{"compound": "amorphous mixed oxide of indium, gallium and zinc in the atomic proportions 3:1:2", "system": "melt-quench model no. 3, without defects", "method": "HSE06 ΔSCF on r2SCAN geometries", "remark": "such values missed their lab check; a learned potential made the glass", "change in mean BE(O 1s) − mean BE(In 3d) vs. crystalline In2O3 [eV]": 0.06, "change in mean [BE(O 1s) − BE(Ga 2p)] vs. crystalline β-Ga2O3 [eV]": -0.40, "change in mean BE(O 1s) − mean BE(Zn 2p) vs. crystalline ZnO [eV]": -0.44}
{"compound": "amorphous InGaZnO4", "system": "defect-free, quenched sample 7", "method": "r2SCAN ΔSCF", "remark": "such values missed their lab check; a learned potential made the glass", "change in mean BE(O 1s) − mean BE(In 3d) vs. crystalline In2O3 [eV]": 0.18, "change in mean [BE(O 1s) − BE(Ga 2p)] vs. crystalline β-Ga2O3 [eV]": -0.17, "change in mean BE(O 1s) − mean BE(Zn 2p) vs. crystalline ZnO [eV]": -0.26}
{"compound": "amorphous mixed oxide of indium, gallium and zinc in the atomic proportions 1:3:2", "system": "melt-quench model no. 7, without defects", "method": "HSE06 ΔSCF on r2SCAN geometries", "remark": "such values missed their lab check; a learned potential made the glass", "change in mean BE(O 1s) − mean BE(In 3d) vs. crystalline In2O3 [eV]": 0.21, "change in mean [BE(O 1s) − BE(Ga 2p)] vs. crystalline β-Ga2O3 [eV]": -0.15, "change in mean BE(O 1s) − mean BE(Zn 2p) vs. crystalline ZnO [eV]": -0.13}